Simulation summary

HISS+SOC run on monoclinic MoVTe4 (space group Cm), 2D form, 1 layer finished: calculated bandgap energy = 0.0 eV
hybrid DFT (HSE06) run on trigonal CaBi2O6 (space group P-31m), V(Bi)[0] center, 27-atom cell (remark: doubtful) finished: calculated largest Eg near the Fermi energy = 1.104 eV